Computed values

According to rev-vdW-DF2, MgGeN2 (#122) (remark: doubtful: it includes the strain energy of another functional's geometry) has an energy of formation of -0.70 eV/atom. According to PBEsol, Sr2PdAg (#123) has an energy of formation of -0.37 eV/atom. At the N12 level, ZrTiNbSb (#139) shows an energy of formation of -0.43 eV/atom. At the PBEsol level, FrAt (Pm-3m) shows an energy of formation of -1.45 eV/atom.